Calculated properties

Task: estimate the learned potential, on a structure that it relaxed and DFT didn't result for a (31-1)-oriented surface of Y2Hf2N3 (yttrium hafnium nitride) (C2/m).
Answer: adsorption energy of CO by a learned potential, on a structure that it relaxed and DFT didn't -2.85 eV

Task: estimate the learned potential, on a structure that it relaxed and DFT didn't result for the (114) surface of LiPd6As (I4/mmm).
Answer: adsorption energy of CO by a learned potential, on a structure that it relaxed and DFT didn't -1.75 eV